Calculated properties

At the DFT-r2SCAN level, cubic Ru1 Ta2 W1 (space group Fm-3m) (element: Ru) shows a range of the isomer shifts of ⁹⁹Ru's sites of 0.00 mm/s and a quadrupole coupling of ⁹⁹Ru of 0.00 mm/s.